{"formula": "GaAs", "sg": "F-43m", "case": "Si on Ga's site at the As core of the 30° Shockley partial, Burgers vector 1/6⟨112⟩, line along ⟨110⟩, glide plane (111), core structure: glide set, with its core atoms paired along the line, one defect per 16.0 Å of line", "xc": "HSE06 on r2SCAN geometries", "remark": "not checked against measurements; includes the potential of a charged line, which depends on the cell", "Fermi level above the bulk VBM at which the defect at the core changes between charge states +1 and -1 [eV]": 0.69}
{"formula": "silicon carbide", "sg": "P6_3mc", "case": "substitutional Cu on the Si site at the Si-core 30° Shockley partial in the basal plane, 4H polytype, Burgers vector 1/3⟨1-100⟩, line along ⟨11-20⟩, glide plane (0001), core structure: glide set, with its core atoms paired along the line, one defect per 12.3 Å of line", "xc": "HSE06 on r2SCAN geometries", "remark": "not checked against measurements", "charge transition level ε(0/-1) in the bulk, relative to the VBM [eV]": 1.23, "charge transition level ε(-1/-2) in the bulk, relative to the VBM [eV]": 1.87, "charge transition level ε(-2/-3) in the bulk, relative to the VBM [eV]": 2.77}
{"formula": "silicon", "sg": "Fd-3m", "case": "substitutional Pt on the Si site at the interstitial-type Frank partial dislocation, Burgers vector 1/3⟨111⟩, line along ⟨110⟩, fault plane (111), core structure: 5/7 ring, with every atom fourfold, one defect per 15.4 Å of line", "xc": "r2SCAN", "remark": "not checked against measurements", "charge transition level ε(+1/0) in the bulk, relative to the VBM [eV]": 0.25, "charge transition level ε(0/-1) in the bulk, relative to the VBM [eV]": 0.66}